Calculated properties

Sc2Ni7 in P63/mmc by r2SCAN -> elastic shear modulus 76.1 GPa, modulus of elasticity in tension 199 GPa, Poisson coefficient 0.31, density 7.24 g cm⁻³, incompressibility K 170 GPa, universal anisotropy 0.12